DFT results

Calculations on an O atom (neighbours Ga at 1.87 Å (which has 4 O), Ga at 1.91 Å (3 O), In at 2.12 Å (5 O); 3.0 Å from the defect) at an O vacancy (charge 0; the missing O was bonded to 1 In, 1 Ga and 1 Zn; nearest metals Ga at 1.5 Å, Zn at 1.7 Å, In at 2.1 Å, Ga at 2.8 Å and Ga at 3.3 Å) in low-density non-crystalline InGaZnO₄ (mass density 5.53 g/cm³) with HSE06 on r2SCAN geometries (remark: such values missed their lab check; a learned potential made the glass) yield a C_Q(¹⁷O) of 6.45 MHz and an electric field gradient asymmetry parameter of 0.11.